## MgAl2O4 spinel (Fd-3m)
DFT (PBE) results
volumetric mass density: 3.471 g cm⁻³
average nearest-neighbour interatomic distance: 1.941 Å
a: 8.166 Å
mean bond length at the Mg site for 4-fold coordination: 1.959 Å
lab value: density = 3.58 g/cm³ (spinel, transparent ceramic), a = 8.083 Å (face-centred cubic)

## orthorhombic B<sub>2</sub>CoNi (Amm2)
DFT (r2SCAN) results
average DOS within approximately ±0.2 eV of the Fermi level: 0.482 states/eV per atom
Fermi-surface average of v<sub>F</sub>: 3.614 10⁵ m/s

## TiCuAl4 (Cmmm), Li substituting for Cu, 1 in 4
PET-OMat-S (machine-learned potential) results
ΔE<sub>sub</sub>: 0.46 eV

## monoclinic C<sub>4</sub>Ta<sub>3</sub>Zr (P2<sub>1</sub>/m), neutral point defect V<sub>C</sub> (next to 5 Ta and 1 Zr), calculated in a cell of 32 atoms
DFT (PBE) results
mean radial displacement of the defect's first coordination shell (positive outward): 0.066 Å
largest displacement magnitude among host-lattice atoms: 0.086 Å

## Bi2SSeTe, 2D slab
hybrid DFT (HSE06) results
remark: doubtful
ionization energy: 6.33 eV

## monoclinic Al<sub>2</sub>GaIn<sub>2</sub>P<sub>5</sub> (Cm)
PET-OMAD-S (machine-learned potential) results
lowest zone-center optical phonon frequency (negative if imaginary): 58.21 cm⁻¹

## rhombohedral Ag<sub>2</sub>BaGa (R-3m)
DFT (PBEsol) results
atomic volume: 25.7 Å³/atom

## rhombohedral Bi<sub>3</sub>Se<sub>4</sub> (R-3m), atomically thin sheet, 2 monolayers
PBE+D3(BJ) results
work function: 4.56 eV

## cubic SnS<sub>2</sub> (tin(IV) sulfide) (Fd-3m), (001) slab, 10.4 Å thick film
DFT (PBEsol) results
average nearest-neighbour interatomic distance: 2.521 Å
film thickness (nucleus to nucleus): 8.250 Å
smallest interatomic separation: 2.463 Å

## NbW2MoS8 (P-6m2), neutral S vacancy (site 3 of 4), 36-atom cell, from the pure elements
DFT-LDA results
remark: doubtful: it includes the strain energy of another functional's geometry
ΔE<sub>f</sub>: 4.22 eV

## trigonal ordered Sn<sub>0.0625</sub>Ge<sub>0.9375</sub> (P3m1), neutral point defect Sn<sub>i</sub>, 48-atom host supercell, Sn-rich regime
DFT (PBEsol) results
ΔE<sub>f</sub>: 2.21 eV

## B2 muriate of potash
DFT-LDA results
remark: doubtful: it includes the strain energy of another functional's geometry
formation energy per atom: -2.08 eV per atom
lab value: KCl (NaCl type, Fm-3m): formation enthalpy = -436 kJ/mol